DFT results

Q: What does DFT-HSE06 give for Ta2NbIr (space group P42/mmc)?
A: The density of states within about 0.2 eV of the Fermi level is 0.306 states/eV per atom.

Q: What does HISS+SOC give for rhombohedral AlSr<sub>2</sub>Zn (space group R3m)?
A: The density of states within about 0.2 eV of the Fermi level is 0.780 states/eV per atom and the mean Fermi velocity is 4.058 10⁵ m/s.